With PBEsol ΔSCF on r2SCAN+rVV10 geometries, we obtain for a surface Mo atom (bonded to H, O and 10 Mo; 1.2 Å below the adsorbate-free surface's top heavy atom; one of 2 alike) beside reacted AsH3 (split into AsH (on Mo) and 2 × H (on Mo)) on Mo(110) slab with a p(2×1) array of O adatoms in threefold-coordinated hollows (½ monolayer) (adsorbed at a surface density of 0.89 × 10¹⁴ per cm²) (remark: its lab check passed, but had no case like this; other products may be lower) a Mo 3d5/2 core-level binding energy (CLBE, Fermi-level reference, aligned to one measured peak) of 228.00 eV and a binding energy offset of the molybdenum 3d5/2 photoemission peak from the substrate's own peak of 0.10 eV.
Calculations on a Mo atom (in CH3Cl3Mo; bonded to C and 3 Cl, and to O of the surface) of the adsorbed product of the step O-MoCl4* + AlMe3 → O-MoMeCl3* + AlMe2Cl (earlier: MoCl5 binds at O-H and loses Cl as HCl) on α-cristobalite SiO₂(101) surface with 4.9 single silanol groups per nm² (adsorbed at a surface density of 0.61 × 10¹⁴ per cm²) with r2SCAN ΔSCF on r2SCAN+rVV10 geometries (remark: its lab check passed, but had no case like this; its calibration, in a metal, may not carry over; the product may have lower forms; about the mean of a spin-split line; functionals disagree widely; less sure for a transition metal in a compound) yield a Mo 3d5/2 core-electron binding energy (CEBE) from the adsorbate-free substrate's vacuum level on a scale anchored to one measured line of 237.98 eV.
With HSE06 ΔSCF on r2SCAN+rVV10 geometries, we obtain for a Mo atom (in ClMoO2; bonded to 2 O and Cl, and to O of the surface) of the adsorbed product of the step O-H* + MoO2Cl2 → O-MoO2Cl* + HCl on dimerized (100) face of Si₀.₅Ge₀.₅, each dimer carrying OH on its silicon atom and H on its germanium atom, with the OH groups zigzagging from side to side along the row (adsorbed at a surface density of 0.82 × 10¹⁴ per cm²) (remark: its lab check passed, but had no case like this; one random arrangement of the alloy; its calibration, in a metal, may not carry over; the product may have lower forms; less sure, as electrons probably drifted into a level that the hole pulls down; functionals disagree widely; less sure for a transition metal in a compound) a Mo 3d5/2 core-electron binding energy (CEBE) from the adsorbate-free substrate's vacuum level on a scale anchored to one measured line of 236.97 eV.